Computed values

Task: estimate the the Bethe-Salpeter equation (on r²SCAN's bands) result for triclinic NH₄Na₂Tl₃Be₂InAlF₁₄ (P1, #1) (gap: G0W0).
Answer: BSE binding energy of the lowest singlet exciton 1.152 eV, first bright exciton energy above S_1 0.000 meV, energy spacing from the lowest singlet exciton (S_1) to the first nondark one 0.000 meV, total oscillator strength f_tot of the first bright exciton 1.61 per nm³, polarization-maximized oscillator strength of the lowest bright excitonic transition 4.8 per nm³ and ΔE_ST 1589.2 meV

Q: What does r²SCAN+U give for tetragonal manganese chromium vanadium oxide MnCrVO₆ (P4₂nm, #102) (remark: the magnetic order is undecided)?
A: The maximum magnetic moment on an individual atom is 2.57 Bohr magnetons, the magnetic polarization J is 0.00 T and the min(E_non-FM) − E_FM is -1 meV per magnetic atom.

Q: What does r²SCAN+rVV10 give for monoclinic sodium metathioantimonite (C2/c, #15)?
A: The m*_DOS,e is 1.47 m_e, the DOS effective mass m_d* for holes is 0.37 m_e, the smallest splitting between the lowest and next conduction bands near the conduction band minimum is 0.00 eV, the minimum directional electron effective mass is 0.20 m_e, the m*_e along the heaviest axis is 4.50 m_e and the abs(E_c↑ − E_c↓) is 0.00 eV.

Q: What does DFT (r2SCAN) give for hexagonal Ge₂ON₂ (P6̄2m, #189)?
A: The shear modulus is 40 GPa and the Young's modulus E is 106 GPa.

Task: estimate the DFT (r2SCAN) result for Mn4FeCoAs4 (I222).
Answer: density 5.52 g/cm³, energy above the convex hull of competing phases 191 meV/atom, cohesive energy 3.59 eV atom⁻¹ and electronic density of states at the Fermi level N(E_F) 0.26 per eV per atom

Q: What does r²SCAN+U give for monoclinic strontium copper oxide SrCu₁₀O₆ (C2, #5)?
A: The formation enthalpy is -0.85 eV atom⁻¹.

Task: estimate the DFT (r2SCAN) result for monoclinic IrRhSb₂Se₂ (P2₁, #4).
Answer: density 9.58 g/cm³, energy above the convex hull of competing phases 1 meV/atom and cohesive energy 4.38 eV atom⁻¹

Task: estimate the anisotropic Eliashberg theory in PBEsol result for cubic indium sulfide In₃S₄ (Fd3̄m, #227).
Answer: anisotropic Eliashberg T_c 10.1 K

Q: What does r²SCAN+rVV10 give for hexagonal Zr-Ni-Be compound ZrNi₂Be₃ (P6/mmm, #191)?
A: The shear modulus is 89 GPa and the Young's modulus E is 226 GPa.

Task: estimate the B3LYP, of the electrons alone, at long wavelengths result for tetragonal magnesium gold oxide MgAu₂O₄ (I4₁/a, #88).
Answer: birefringence δ 0.360 and refractive index 2.472

Q: What does r²SCAN+U give for gaudefroyite (Ca₄Mn₃O₁₅B₃C)?
A: The maximum magnetic moment on an individual atom is 3.31 Bohr magnetons, the magnetic polarization J is 0.49 T and the min(E_non-FM) − E_FM is 1 meV per magnetic atom.

Q: What does DFT (r2SCAN) give for cubic Ra-Hg-Sn compound Ra₂HgSn (Fm3̄m, #225) (temperature: 300)?
A: The largest eigenvalue of κ_lat (r2SCAN, phonon BTE, T = 300 K) is 0.43 W/(m·K), the average lattice thermal conductivity κ_L at 300 K without isotope scattering (Boltzmann transport equation, r2SCAN) is 0.43 W/(m·K), the four-phonon contribution to the total scattering rate of heat-carrying phonons at 300 K (BTE, r2SCAN) is 19.6 %, the MFP below which phonons contribute 50% of κ_lat at 300 K (r²SCAN, BTE) is 3.8 nm, the r2SCAN phonon thermal conductivity in the a direction at 300 K from Boltzmann transport theory is 0.43 W/(m·K) and the phonon thermal conductivity along b at 300 K from r²SCAN Boltzmann transport calculations is 0.43 W/(m·K).